First-principles data

We ran r2SCAN with spin-orbit coupling, by independent particles and with the shift to HSE06's gap, at long wavelengths on triclinic BiMg3Al5Te9 (space group P1, no. 1) (gap: HSE06, wavelength: 589, thickness: 500) and found that its static refractive index (independent-particle approximation with spin-orbit coupling) is 2.67 and its long-wavelength birefringence in the independent-particle approximation with spin-orbit coupling is 0.021. We ran r2SCAN with spin-orbit coupling, by independent particles and with the shift to HSE06's gap, at long wavelengths on wurtzite beryllium telluride (gap: HSE06, wavelength: 498, thickness: 500) and found that its static refractive index (independent-particle approximation with spin-orbit coupling) is 2.61 and its long-wavelength birefringence in the independent-particle approximation with spin-orbit coupling is 0.030. We ran r2SCAN with spin-orbit coupling, by independent particles and with the shift to HSE06's gap, at long wavelengths on monoclinic Bi6MoO9Cl6 (space group C2/m, no. 12) (gap: HSE06, wavelength: 589, thickness: 500) and found that its static refractive index (independent-particle approximation with spin-orbit coupling) is 2.36 and its long-wavelength birefringence in the independent-particle approximation with spin-orbit coupling is 0.113.